Ce2C3 (I-43d): calculated and measured properties

### Debye temperature
| source | value | notes |
|---|---|---|
| measured | 199 K | - |
| measured | 344 K | 296 K, neutron diffraction |
| r²SCAN | 436 K | calculated |